{"compound": "InOCl/MoSi2N4 heterobilayer", "method": "r2SCAN+rVV10", "binding energy [meV/Å²]": 13.2, "spacing [Å]": 3.27, "interface dipole [eV]": 0.0190}
{"compound": "GaSe/BiOBr heterobilayer", "method": "r2SCAN+rVV10", "binding energy [meV/Å²]": 11.5, "spacing [Å]": 3.54}
{"compound": "WTeSe on WSSe", "method": "r2SCAN+rVV10", "binding energy [meV/Å²]": 17.7, "spacing [Å]": 3.54, "interface dipole [eV]": 0.0334}
{"compound": "Mg(OH)2/SnS heterobilayer", "method": "r2SCAN+rVV10", "binding energy [meV/Å²]": 14.9, "spacing [Å]": 2.48, "interface dipole [eV]": -0.304}
{"compound": "PtSe2/MoTe2 heterobilayer", "method": "r2SCAN+rVV10", "binding energy [meV/Å²]": 16.1, "spacing [Å]": 3.65, "interface dipole [eV]": 0.167}
{"compound": "GaGeTe/GaS heterobilayer", "method": "r2SCAN+rVV10", "binding energy [meV/Å²]": 12.3, "spacing [Å]": 3.79, "interface dipole [eV]": 0.00842}
{"compound": "GaSe/WSe2 heterobilayer", "method": "r2SCAN+rVV10", "binding energy [meV/Å²]": 14.6, "spacing [Å]": 3.61, "interface dipole [eV]": -0.0104}
{"compound": "Bi2Se3/phosphorene heterobilayer", "method": "r2SCAN+rVV10", "remark": "unreliable, as it has next to no gap", "binding energy [meV/Å²]": 16.5, "spacing [Å]": 3.38, "interface dipole [eV]": 0.0241}
{"compound": "Mo0.5W0.5Te2/WSTe heterobilayer", "method": "r2SCAN+rVV10", "binding energy [meV/Å²]": 17.7, "spacing [Å]": 3.97, "interface dipole [eV]": 0.0575}
{"compound": "SnS/BiTeI heterobilayer", "method": "r2SCAN+rVV10", "remark": "unreliable, as it has next to no gap", "binding energy [meV/Å²]": 14.0, "spacing [Å]": 3.51, "interface dipole [eV]": -0.0121}
{"compound": "MoSi2N4/WSi2N4 heterobilayer", "method": "r2SCAN+rVV10", "binding energy [meV/Å²]": 22.7, "spacing [Å]": 3.22, "interface dipole [eV]": 0.000556}
{"compound": "CaI2 on ZrSe3", "method": "r2SCAN+rVV10", "binding energy [meV/Å²]": 10.9, "spacing [Å]": 3.70, "interface dipole [eV]": -0.0445}
{"compound": "MoSeTe on Mo0.5W0.5Te2", "method": "r2SCAN+rVV10", "binding energy [meV/Å²]": 17.2, "spacing [Å]": 3.92, "interface dipole [eV]": -0.0302}
{"compound": "WS2 on In2Se3-tet", "method": "r2SCAN+rVV10", "binding energy [meV/Å²]": 14.7, "spacing [Å]": 3.46, "interface dipole [eV]": 0.00641}
{"compound": "PtSeS/PtS2 heterobilayer", "method": "r2SCAN+rVV10", "binding energy [meV/Å²]": 14.9, "spacing [Å]": 3.30, "interface dipole [eV]": 0.0261}
{"compound": "MgI2/arsenene heterobilayer", "method": "r2SCAN+rVV10", "binding energy [meV/Å²]": 9.77, "spacing [Å]": 3.82, "interface dipole [eV]": -0.134}